Computed values

We ran HSE on Cl on O's site next to Y on Al's site in alpha-Al2O3 (space group R-3c) (charge 0, spin 1/2, about C1 symmetry, nucleus: Cl with 3 Al at 2.12 to 2.24 Å and 1 Y at 2.44 Å, part of the defect, 2.44 Å from the atom with the most spin) (remark: this charge is never the stable one; the isotropic part lacks core polarization; in a test radical the isotropic part was over 25% off the all-electron value) and found that its smallest-magnitude principal value of the ³⁵Cl hyperfine tensor is 8.56 MHz, its ³⁵Cl principal hyperfine coupling constant of intermediate magnitude is 11.7 MHz and its ³⁵Cl principal hyperfine coupling constant of largest magnitude is 12.2 MHz.
When boron replacing silicon next to chlorine replacing carbon in 4H-silicon carbide (4H polytype, charge +1, spin 1/2, on the hexagonal site of C and the quasi-cubic site of Si, about C1 symmetry, nucleus: Cl with 3 Si at 2.20 to 2.48 Å and 1 B at 2.36 Å, part of the defect, 2.48 Å from the atom with the most spin) is calculated with HSE (remark: the isotropic part lacks core polarization; in a test radical the isotropic part was over 25% off the all-electron value), the smallest-magnitude principal value of the ³⁵Cl hyperfine tensor is 57.5 MHz, the ³⁵Cl principal hyperfine coupling constant of intermediate magnitude is 57.9 MHz and the ³⁵Cl principal hyperfine coupling constant of largest magnitude is 62.9 MHz.